Simulation summary

HSE run on Cu2 Hg1 S4 Si1 (I-42m, #121), under 6 GPa pressure finished: relative change in volume ΔV/V0 = -6.564 %
r2SCAN+D3(BJ) run on Ga7 In1 Se6 Te2 (P3m1, #156), under 6 GPa pressure finished: relative change in volume ΔV/V0 = -12.28 %
r²SCAN run on Ta2FeSi2 (P4/mbm), at 2 GPa finished: relative change in volume ΔV/V0 = -0.852 %
r²SCAN run on C8 Mo1 Si6 Ti1 (R3m, #160), under 5 GPa pressure finished: relative change in volume ΔV/V0 = -2.197 %
r²SCAN run on Cd2 Se5 Sn2 Zn1 (R3m, #160), under 1.5 GPa pressure finished: relative change in volume ΔV/V0 = -2.197 %
r²SCAN run on O6 Sc1 Ta1 Zr1 (P4_2nm, #102), under 10 GPa pressure finished: relative change in volume ΔV/V0 = -4.207 %
r²SCAN run on TaMoNiAl9 (R3), at 20 GPa finished: relative change in volume ΔV/V0 = -11.11 %
r²SCAN run on C1 Ge7 Si2 (R3m, #160), under 3 GPa pressure finished: relative change in volume ΔV/V0 = -3.236 %
GGA-PBEsol run on TiNiCo2 (P4/mmm), at 2.5 GPa finished: relative change in volume ΔV/V0 = -1.134 %
r²SCAN run on Cu1 Pd1 (R-3m, #166), under 3 GPa pressure finished: relative change in volume ΔV/V0 = -1.652 %
r²SCAN run on alpha-CTa2, under 7.5 GPa pressure finished: relative change in volume ΔV/V0 = -2.564 %
r²SCAN run on Ca4 Cd1 Sn2 (R-3m, #166), under 2 GPa pressure finished: relative change in volume ΔV/V0 = -5.068 %
HSE06+D3 run on N9 Sb1 (R-3, #148), under 0.5 GPa pressure finished: relative change in volume ΔV/V0 = -3.535 %
HSE run on Al2 Au1 Cu1 Se4 (I-4, #82), under 2 GPa pressure finished: relative change in volume ΔV/V0 = -2.760 %
r²SCAN run on Ga8 Hf1 Mn3 (P3m1, #156), under 1.5 GPa pressure finished: relative change in volume ΔV/V0 = -1.754 %
r2SCAN+rVV10 run on C1 Ge2 Si1 (R-3m, #166), under 1 GPa pressure finished: relative change in volume ΔV/V0 = -1.063 %